## Sr3RhIn3Sn2 (space group P-62m), (10-10) surface, 20.0 Å film
HISS results
remark: doubtful: it includes the strain energy of another functional's geometry
surface energy: 0.69 J/m²

## intermetallic TaW$_4$Ir$_5$ (space group P4/mmm, no. 123), (110) face, 5.9 Å thick layer
PET-OMat-S (machine-learned potential) results
surface energy: 3.20 J/m²

## Ga$_2$BAs$_3$ (space group I-4m2, no. 119), (100) face, 7.5 Å thick layer
r2SCAN+D3(BJ) results
surface energy: 0.90 J/m²

## ordered Ge$_{0.5}$Si$_{0.5}$O$_2$ (space group Cmmm, no. 65), (010) face, 9.2 Å thick layer
PET-OMat-S (machine-learned potential) results
surface energy: 1.00 J/m²

## Cd4HgSTe4 (space group R3m), (11-20) surface, 9.0 Å film
LDA results
remark: doubtful: it includes the strain energy of another functional's geometry
surface energy: 0.30 J/m²

## CaMgGa3 (space group I-4m2), (100) surface, 6.3 Å film
HSE06 results
remark: doubtful: it includes the strain energy of another functional's geometry
surface energy: 0.99 J/m²

## auricupride (AuCu$_3$), (311) face, 6.7 Å thick layer
EAM (force field) results
surface energy: 1.55 J/m²

## intermetallic Pt$_3$Au$_2$Cu$_4$ (space group C2/m, no. 12), (100) face, 12.0 Å thick layer
HSE06 results
remark: doubtful: it includes the strain energy of another functional's geometry
surface energy: 1.59 J/m²

## RbGeVCl6 (space group P312), (11-20) surface, 9.8 Å film
r2SCAN results
remark: doubtful: the cell isn't fully relaxed
surface energy: 0.11 J/m²

## magnesium lanthanum manganese oxide MgLa$_2$MnO$_6$ (space group R-3, no. 148), (11-20) face, 11.0 Å thick layer
r2SCAN+rVV10 results
remark: doubtful: it includes the strain energy of another functional's geometry
surface energy: 1.57 J/m²

## tantalum cobalt aluminum antimonide Ta$_2$Co$_2$AlSb (space group I-42d, no. 122), (110) face, 10.2 Å thick layer
r2SCAN results
surface energy: 2.51 J/m²

## intermetallic MoPt$_5$Cu$_4$ (space group P4/mmm, no. 123), (110) face, 7.8 Å thick layer
r2SCAN+D3(BJ)-ATM results
surface energy: 2.39 J/m²

## lanthanum ruthenium gallium carbide La$_2$Ru$_2$Ga$_2$C (space group C2/m, no. 12), (100) face, 12.9 Å thick layer
HSE06 results
remark: doubtful: it includes the strain energy of another functional's geometry
surface energy: 1.72 J/m²

## KLiCu2Br4 (space group I222), (001) surface, 4.2 Å film
HSE06 results
surface energy: 0.06 J/m²

## zirconium sulfide ZrS (space group P4/nmm, no. 129), (100) face, 5.4 Å thick layer
HSE06 results
remark: doubtful: it includes the strain energy of another functional's geometry
surface energy: 1.40 J/m²

## Zr6MoAg (space group C2/m), (100) surface, 9.3 Å film
PET-OMat-S (machine-learned potential) results
surface energy: 1.41 J/m²